r²SCAN gives tetragonal Ag4Ca3Sc (P4/mmm) a lightness (L*) of 82, an a* of 0.00, a CIELAB b* (+ yellow, − blue) of 12 and a chroma (C*ab) of 12.